{"formula": "hydroxylated monoclinic HfO2(-111), with 2.3 terminal OH and 2.3 bridging OH per nm²", "case": "reaction O-BCl2* + H2O → O-BCl(OH)* + HCl (co-reactant's ligand exchange; following O-H* + BCl3 → O-BCl2* + HCl; the grafted B is bonded to two O of the surface), 1.31 nm² cell", "xc": "HSE06-D3(BJ)//r2SCAN+rVV10", "remark": "not checked against measurements; other bonds change too; the reference surface relaxed to a lower form", "ΔE from infinitely separated reactants to infinitely separated products [eV]": 0.28, "reaction energy ΔEr before product desorption, referenced to the separated reactants [eV]": -0.27, "energy required to desorb the gaseous product [eV]": 0.55}
{"formula": "the reaction Ir(EtCp)(cod)* → Ir(cod)* + (EtCp)* on Ir(211) precovered with 1.1 (EtCp) per nm²", "case": "1.82 nm² cell, cod: 1,5-cyclooctadiene", "xc": "harmonic transition-state theory on RPBE//rev-vdW-DF2", "remark": "the layer rearranges into a higher form than its reference, and a lower one may exist; an adsorbate's ring lies on the surface, and has nearly left its metal; the barrier may be far too high, as the path may not begin at the reactant's lowest pose; the search may have missed a lower arrangement of the layer; the path may rise further; only an estimate, as no saddle converged; may be too fast, as any rise to the separated fragments isn't counted; the reactant is unbound in this method, so this means little", "200 °C forward rate constant, log10(k/s⁻¹)": 1.7, "300 °C forward rate constant, log10(k/s⁻¹)": 4.1, "400 °C forward rate constant, log10(k/s⁻¹)": 5.8}
{"formula": "wurtzite gallium mononitride", "sg": "No. 186", "case": "Mg–P complex (MgGa–PN), charge 0, spin 1/2, about C3v symmetry, nucleus: P with 3 Ga at 2.23 Å and 1 Mg at 2.49 Å, part of the defect and with the most spin", "xc": "DD-PBE0 on HSE06 geometries", "site spin magnetisation (Voronoi-cell integration) [electrons]": 0.527}
{"formula": "cubic indium sesquioxide", "case": "N in an interstitial position (N_{i}), total spin moment of 1 μB in the +2 charge state and 2 μB in the +1 charge state", "xc": "HSE", "remark": "one vibration describes it poorly; the host also self-traps holes; from an extrapolated curve; such barriers missed their lab check, and real ones can be far lower", "hole capture barrier Eb (classical, CCD, initial charge state q = +1) [eV]": 0.21, "Marcus barrier for hole capture in charge state +1 [eV]": 0.06}
{"formula": "amorphous multicomponent oxide with In, Ga and Zn cations in a mole ratio of 2:1:3", "case": "Zn atom (bonded to 4 O; 2.90 Å from the defect) at interstitial H (charge +1; as a hydroxyl; nearest metals Zn at 2.4 Å, In at 2.7 Å, In at 2.7 Å, Zn at 2.9 Å and Zn at 3.0 Å)", "xc": "HSE06 on r2SCAN geometries", "remark": "such values missed their lab check; a learned potential made the glass; the sign means little, as η is near 1", "⁶⁷Zn quadrupolar coupling constant C_Q [MHz]": 32.7}
{"formula": "bare Ru(0001)", "case": "O atom (bonded to C and Ru; O-C 1.25 Å, O-Ru 2.11 Å) of intact adsorbed Ru(acac)3, coverage 0.63 per nm²", "xc": "r2SCAN ΔSCF on r2SCAN+rVV10 geometries", "remark": "not checked against measurements; partly dissociated, with a bond stretched by over 18%", "work-function-corrected O 1s binding energy shift vs. O with 2 bonded H neighbours in H2O vapour (Φ of the adsorbate-free surface added) [eV]": -3.90, "initial-state O 1s binding energy shift (vs. O bound to 2 H in gaseous H2O, work function of the adsorbate-free surface added) [eV]": 1.02, "final-state (FS) term of the O 1s CLS (ref. O bound to 2 H in H2O gas, adsorbate-free surface WF added) [eV]": -4.92}
{"formula": "amorphous InGaO_x (In/Ga = 1/5)", "case": "Ga atom (neighbours O at 1.80, 1.83 and 1.85 Å; H at 1.71 Å; nearest metal Ga at 3.04 Å; 1.71 Å from the defect) at an O vacancy holding two H (charge +2; as one H on metal and a hydroxyl; the missing O was bonded to 3 Ga; nearest metals Ga at 1.9 Å, Ga at 1.9 Å, Ga at 3.1 Å, Ga at 3.8 Å and Ga at 3.9 Å)", "xc": "HSE06 ΔSCF on r2SCAN geometries", "remark": "not checked against measurements; a learned potential made the glass; without the cell's charged background, about 0.2 eV higher per unit of positive charge", "Ga 2p chemical shift in binding energy, referenced to the average of all Ga sites in the defect-free film [eV]": 0.41}
{"formula": "alpha-quartz SiO2", "sg": "P3221", "case": "S on O's site next to interstitial H, net spin 0 μB at charge +1 and 1 μB at charge 0, in a metastable form at charge 0", "xc": "r2SCAN + one-dimensional multiphonon theory with HSE06 coupling", "remark": "one charge is never the lowest (negative U); one vibration describes it poorly; such values missed their lab check badly, and real capture can be far faster", "σp (direct multiphonon, 300 K, q = 0) [cm²]": 2.1e-17}